According to scalar-relativistic LDA, an isolated neutral Tc–Ta atom pair (state: lowest found, energy reference: free atoms) (remark: not checked against measurements; lacks spin-orbit coupling, which matters here) has a V(r = 1.8 Å) of -7.387 eV and a V(r = 2 Å) of -8.184 eV. According to scalar-relativistic MP2, an isolated pair of neutral Cl and Os atoms (lowest electronic state found, relative to the separate atoms) (remark: not checked against measurements; lacks spin-orbit coupling, which matters here) has a V(r = 1 Å) of 128.7 eV, a V(r = 1.1 Å) of 79.45 eV, a V(r = 1.2 Å) of 48.34 eV, a V(r = 1.3 Å) of 28.96 eV, a V(r = 1.4 Å) of 16.70 eV and a V(r = 1.5 Å) of 8.973 eV. According to scalar-relativistic CCSD(T), an isolated neutral Ag–Os atom pair (state: lowest found, energy reference: free atoms) (remark: not checked against measurements; lacks spin-orbit coupling, which matters here) has a V(r = 1.1 Å) of 163.6 eV, a V(r = 1.2 Å) of 104.3 eV, a V(r = 1.3 Å) of 67.24 eV, a V(r = 1.4 Å) of 43.40 eV, a V(r = 1.5 Å) of 28.17 eV and a V(r = 1.6 Å) of 18.40 eV. At the scalar-relativistic MP2 level, an isolated neutral Cl–Cs atom pair (state: lowest found, energy reference: free atoms) (remark: not checked against measurements) shows a V(r = 0.4 Å) of 3019.7 eV, a V(r = 0.45 Å) of 2202.3 eV, a V(r = 0.5 Å) of 1656.9 eV, a V(r = 0.6 Å) of 972.6 eV, a V(r = 0.7 Å) of 590.4 eV and a V(r = 0.8 Å) of 383.7 eV. At the scalar-relativistic r2SCAN level, an isolated neutral Co–Ag atom pair (state: lowest found, energy reference: free atoms) (remark: not checked against measurements) shows a V(r = 0.7 Å) of 576.1 eV, a V(r = 0.8 Å) of 338.0 eV and a V(r = 0.9 Å) of 208.2 eV. According to scalar-relativistic Hartree-Fock, an isolated pair of neutral C and Re atoms (lowest electronic state found, relative to the separate atoms) (remark: not checked against measurements; lacks spin-orbit coupling, which matters here) has a V(r = 0.8 Å) of 127.8 eV, a V(r = 0.9 Å) of 74.33 eV, a V(r = 1 Å) of 42.08 eV, a V(r = 1.1 Å) of 23.18 eV, a V(r = 1.2 Å) of 12.02 eV and a V(r = 1.3 Å) of 5.469 eV. According to scalar-relativistic PBE0, an isolated neutral K–Lu atom pair (state: lowest found, energy reference: free atoms) (remark: not checked against measurements) has a V(r = 0.7 Å) of 573.5 eV, a V(r = 0.8 Å) of 349.9 eV, a V(r = 0.9 Å) of 218.5 eV, a V(r = 1 Å) of 141.7 eV, a V(r = 1.1 Å) of 93.86 eV and a V(r = 1.2 Å) of 63.75 eV. According to scalar-relativistic CCSD(T), an isolated neutral Ga–Rh atom pair (state: lowest found, energy reference: free atoms) (remark: not checked against measurements) has a V(r = 0.8 Å) of 374.4 eV, a V(r = 0.9 Å) of 233.5 eV, a V(r = 1 Å) of 147.3 eV, a V(r = 1.1 Å) of 92.93 eV, a V(r = 1.2 Å) of 57.74 eV and a V(r = 1.3 Å) of 34.94 eV. According to scalar-relativistic r2SCAN, an isolated pair of neutral P and Cr atoms (lowest electronic state found, relative to the separate atoms) (remark: not checked against measurements) has a V(r = 1.8 Å) of -1.086 eV and a V(r = 2 Å) of -2.113 eV. At the scalar-relativistic r2SCAN level, an isolated pair of neutral S and In atoms (lowest electronic state found, relative to the separate atoms) (remark: not checked against measurements) shows a V(r = 1.3 Å) of 32.43 eV, a V(r = 1.4 Å) of 20.41 eV, a V(r = 1.5 Å) of 12.09 eV, a V(r = 1.6 Å) of 6.355 eV, a V(r = 1.8 Å) of -0.076 eV and a V(r = 2 Å) of -2.652 eV. At the scalar-relativistic LDA level, an isolated neutral Tc–Cs atom pair (state: lowest found, energy reference: free atoms) (remark: not checked against measurements) shows a V(r = 0.35 Å) of 8837.2 eV, a V(r = 0.4 Å) of 6094.3 eV, a V(r = 0.45 Å) of 4395.9 eV, a V(r = 0.5 Å) of 3264.2 eV, a V(r = 0.6 Å) of 1859.3 eV and a V(r = 0.7 Å) of 1074.3 eV. At the scalar-relativistic MP2 level, an isolated neutral He–W atom pair (state: lowest found, energy reference: free atoms) (remark: not checked against measurements) shows a V(r = 0.35 Å) of 671.0 eV, a V(r = 0.4 Å) of 474.3 eV, a V(r = 0.45 Å) of 342.0 eV and a V(r = 0.5 Å) of 250.8 eV. According to scalar-relativistic CCSD(T), an isolated neutral Tc–Au atom pair (state: lowest found, energy reference: free atoms) (remark: not checked against measurements) has a V(r = 1.5 Å) of 27.77 eV, a V(r = 1.6 Å) of 17.84 eV, a V(r = 1.8 Å) of 6.538 eV, a V(r = 2 Å) of 1.210 eV and a V(r = 2.2 Å) of -1.138 eV. At the scalar-relativistic r2SCAN level, an isolated neutral Na–V atom pair (state: lowest found, energy reference: free atoms) (remark: not checked against measurements; r2SCAN's free V atom has a configuration that isn't the lowest in CCSD(T)) shows a V(r = 1.3 Å) of 15.48 eV, a V(r = 1.4 Å) of 10.18 eV, a V(r = 1.5 Å) of 6.849 eV, a V(r = 1.6 Å) of 4.732 eV, a V(r = 1.8 Å) of 2.393 eV and a V(r = 2 Å) of 1.023 eV. At the scalar-relativistic MP2 level, an isolated neutral Ca–Tc atom pair (state: lowest found, energy reference: free atoms) (remark: not checked against measurements; less sure, as one determinant describes the pair poorly) shows a V(r = 1.8 Å) of 2.265 eV and a V(r = 2 Å) of 0.709 eV. According to scalar-relativistic Hartree-Fock, an isolated neutral B–Ga atom pair (state: lowest found, energy reference: free atoms) (remark: not checked against measurements) has a V(r = 0.35 Å) of 887.0 eV, a V(r = 0.4 Å) of 644.7 eV, a V(r = 0.45 Å) of 473.6 eV, a V(r = 0.5 Å) of 347.4 eV, a V(r = 0.6 Å) of 190.1 eV and a V(r = 0.7 Å) of 111.0 eV. At the scalar-relativistic LDA level, an isolated neutral Mg–In atom pair (state: lowest found, energy reference: free atoms) (remark: not checked against measurements) shows a V(r = 1.1 Å) of 64.89 eV, a V(r = 1.2 Å) of 42.55 eV, a V(r = 1.3 Å) of 28.65 eV, a V(r = 1.4 Å) of 19.75 eV, a V(r = 1.5 Å) of 13.85 eV and a V(r = 1.6 Å) of 9.826 eV. According to scalar-relativistic r2SCAN, an isolated neutral P–K atom pair (state: lowest found, energy reference: free atoms) (remark: not checked against measurements) has a V(r = 1 Å) of 82.75 eV, a V(r = 1.1 Å) of 53.19 eV, a V(r = 1.2 Å) of 34.32 eV, a V(r = 1.3 Å) of 22.40 eV, a V(r = 1.4 Å) of 14.84 eV and a V(r = 1.5 Å) of 10.01 eV. According to scalar-relativistic Hartree-Fock, an isolated neutral Ar–Tc atom pair (state: lowest found, energy reference: free atoms) (remark: not checked against measurements) has a V(r = 0.25 Å) of 8311.4 eV, a V(r = 0.3 Å) of 5503.8 eV, a V(r = 0.35 Å) of 3835.9 eV, a V(r = 0.4 Å) of 2667.1 eV, a V(r = 0.45 Å) of 1907.7 eV and a V(r = 0.5 Å) of 1407.5 eV. According to scalar-relativistic CCSD(T), an isolated neutral Rb–I atom pair (state: lowest found, energy reference: free atoms) (remark: not checked against measurements) has a V(r = 1.5 Å) of 44.22 eV, a V(r = 1.6 Å) of 31.93 eV, a V(r = 1.8 Å) of 16.64 eV, a V(r = 2 Å) of 7.705 eV, a V(r = 2.2 Å) of 2.451 eV and a V(r = 2.4 Å) of -0.530 eV. At the scalar-relativistic CCSD(T) level, an isolated neutral Mg–Te atom pair (state: lowest found, energy reference: free atoms) (remark: not checked against measurements) shows a V(r = 2 Å) of 0.472 eV, a V(r = 2.2 Å) of -0.944 eV and a V(r = 2.4 Å) of -1.373 eV. According to scalar-relativistic Hartree-Fock, an isolated pair of neutral Si and Os atoms (lowest electronic state found, relative to the separate atoms) (remark: not checked against measurements; lacks spin-orbit coupling, which matters here) has a V(r = 1.5 Å) of 11.91 eV, a V(r = 1.6 Å) of 6.922 eV, a V(r = 1.8 Å) of 1.379 eV and a V(r = 2 Å) of -0.773 eV. According to scalar-relativistic r2SCAN, an isolated neutral Li–Ti atom pair (state: lowest found, energy reference: free atoms) (remark: not checked against measurements) has a V(r = 0.3 Å) of 688.6 eV, a V(r = 0.35 Å) of 474.6 eV, a V(r = 0.4 Å) of 337.2 eV and a V(r = 0.45 Å) of 247.2 eV. According to scalar-relativistic Hartree-Fock, an isolated neutral Cl–Sr atom pair (state: lowest found, energy reference: free atoms) (remark: not checked against measurements) has a V(r = 0.2 Å) of 11766.6 eV, a V(r = 0.25 Å) of 7202.3 eV, a V(r = 0.3 Å) of 4704.5 eV, a V(r = 0.35 Å) of 3259.0 eV, a V(r = 0.4 Å) of 2360.0 eV and a V(r = 0.45 Å) of 1711.0 eV. According to scalar-relativistic CCSD(T), a single gas-phase pair of neutral Si atoms (state: lowest found, energy reference: free atoms) (remark: not checked against measurements) has a V(r = 0.4 Å) of 957.7 eV, a V(r = 0.45 Å) of 743.1 eV, a V(r = 0.5 Å) of 552.3 eV, a V(r = 0.6 Å) of 309.7 eV, a V(r = 0.7 Å) of 184.1 eV and a V(r = 0.8 Å) of 115.7 eV. At the scalar-relativistic LDA level, an isolated pair of neutral Ar and Sc atoms (lowest electronic state found, relative to the separate atoms) (remark: not checked against measurements) shows a V(r = 1.1 Å) of 58.76 eV, a V(r = 1.2 Å) of 40.59 eV, a V(r = 1.3 Å) of 28.07 eV, a V(r = 1.4 Å) of 19.36 eV, a V(r = 1.5 Å) of 13.21 eV and a V(r = 1.6 Å) of 8.893 eV. According to scalar-relativistic CCSD(T), an isolated neutral O–Ga atom pair (state: lowest found, energy reference: free atoms) (remark: not checked against measurements; less sure, as one determinant describes the pair poorly) has a V(r = 0.3 Å) of 2040.9 eV. At the scalar-relativistic r2SCAN level, an isolated neutral Ga–Hg atom pair (state: lowest found, energy reference: free atoms) (remark: not checked against measurements) shows a V(r = 0.35 Å) of 8595.4 eV, a V(r = 0.4 Å) of 5895.5 eV, a V(r = 0.45 Å) of 4168.4 eV, a V(r = 0.5 Å) of 2989.5 eV, a V(r = 0.6 Å) of 1571.5 eV and a V(r = 0.7 Å) of 880.3 eV. According to scalar-relativistic ωB97M-V, an isolated neutral Rh–Pt atom pair (state: lowest found, energy reference: free atoms) (remark: not checked against measurements; lacks spin-orbit coupling, which matters here) has a V(r = 1.8 Å) of 2.451 eV, a V(r = 2 Å) of -1.334 eV and a V(r = 2.2 Å) of -2.281 eV. According to scalar-relativistic CCSD(T), an isolated neutral B–Ir atom pair (state: lowest found, energy reference: free atoms) (remark: not checked against measurements) has a V(r = 0.5 Å) of 597.1 eV and a V(r = 0.6 Å) of 333.5 eV. According to scalar-relativistic r2SCAN, an isolated pair of neutral P and Rb atoms (lowest electronic state found, relative to the separate atoms) (remark: not checked against measurements) has a V(r = 0.2 Å) of 10360.8 eV, a V(r = 0.25 Å) of 6381.6 eV, a V(r = 0.3 Å) of 4152.4 eV, a V(r = 0.35 Å) of 2850.1 eV, a V(r = 0.4 Å) of 2049.6 eV and a V(r = 0.45 Å) of 1519.7 eV. According to scalar-relativistic CCSD(T), an isolated neutral B–La atom pair (state: lowest found, energy reference: free atoms) (remark: not checked against measurements; less sure, as one determinant describes the pair poorly) has a V(r = 0.5 Å) of 604.2 eV.